First-principles data

r²SCAN+rVV10 run on cubic Mn3Ni in Pm-3m (remark: doubtful) finished: formation energy per atom = 0.37 eV atom⁻¹
DFT (r2SCAN) run on W2SiGe3 in C2, on the lattice of Ti2SiGe3 finished: electronic DOS in a window of about ±0.2 eV centered on the Fermi energy = 0.348 states/eV per atom, orientationally averaged unscreened plasma frequency = 2.939 eV, direction-averaged resistivity scaling figure of merit (ρ0λ) = 24.25 10⁻¹⁶ Ω m²
rigid-ion Morse (force field) run on rhombohedral O3SiZn in R3c finished: Hill shear modulus = 75.00 GPa, Young's modulus (Voigt–Reuss–Hill average) = 198.8 GPa, elastic stiffness coefficient c11 = 406.5 GPa, elastic stiffness coefficient c12 = 166.7 GPa, elastic stiffness coefficient c13 = 73.42 GPa, elastic stiffness coefficient c33 = 309.4 GPa
DFT (r2SCAN) run on tetragonal MgTe5Zn4 in I-4m2 finished: formation energy per atom = -0.65 eV atom⁻¹
PET-OMAD-S (machine-learned potential) run on trigonal Cu2SrZn2Zr in P-3m1 finished: bulk modulus B0 = 64 GPa
vdW-DF run on tetragonal Al2MgS4 in P-42m finished: formation energy per atom = -1.44 eV atom⁻¹
PET-OMat-S (machine-learned potential) run on Mg2AgAu4 in I4/mmm (remark: without LO-TO splitting) finished: top zone-centre optical mode = 240 1/cm
GW (G₀W₀@PBE) run on ilmenite CdO3Sn, [11-20] axis strained uniaxially by +1.5% finished: calculated VBM–CBM gap = 2.23 eV; vs measured: unstrained CdO3Sn (ilmenite, R-3): band gap 3.07 eV
rev-vdW-DF2 run on SnPbGe2 in P3m1 finished: volume per atom = 32.2 A^3/atom
DFT (r2SCAN) run on orthorhombic BeCd2SeTe2 in Imm2 finished: polycrystalline transverse sound velocity = 1.850 km/s, Debye characteristic temperature from elastic data = 202.1 K
optB88-vdW run on trigonal MoNbSSe3 in P3m1 (remark: doubtful: it includes the strain energy of another functional's geometry) finished: formation energy per atom = -0.83 eV atom⁻¹
TASK run on orthorhombic Al2Ga3InN6 in Pmm2 finished: hole effective mass mh* harmonically averaged over directions = 0.709 m0
PET-OMAD-S (machine-learned potential) run on rhombohedral Cl6KNa2Y in R3 (remark: without LO-TO splitting) finished: top zone-centre optical mode = 259 1/cm
rVV10 run on trigonal MoNbSeTe3 in P3m1 (remark: doubtful: two programs disagree under rVV10) finished: magnetization M = 0.09 μB per atom
DFT (r2SCAN) run on monoclinic O4ScTa in P2_1/c finished: hole effective mass mh* harmonically averaged over directions = 2.523 m0
DFT (r2SCAN) run on Ta2SiC in P63/mmc, on the lattice of Ta2GaC finished: resistivity ρ at 300 K = 25.6 μΩ·cm